Benchmark for InOCl (Pmmn)

Density: calculated: vdW-DF-cx 4.58 g/cm³; r²SCAN+D3(BJ) 4.725 g/cm³; PBE+D3(BJ) 4.676 g/cm³; HSE06+D3 4.85 g/cm³; optB86b-vdW 4.66 g/cm³; r²SCAN+rVV10 4.75 g/cm³; r2SCAN 4.53 g/cm³; vdW-DF3-opt2 4.7 g/cm³; rev-vdW-DF2 4.64 g/cm³; HSEsol 4.51 g/cm³ | lab: 4.64 g/cm³